bond cleavage in CH₂NH₂* yielding CH₂* and NH₂* on the Sc/Si-terminated (010) facet of ScSi (axes chosen so that c < a < b) / rev-vdW-DF2 / TS C···N distance (bond cleavage) 2.37 Å / abs(ν_imag) at the TS, rigid slab 279 cm-1 / Bader charge on the adsorbate in the transition state (net) -1.07 e / zero-point vibrational energy correction to the forward reaction barrier -0.16 eV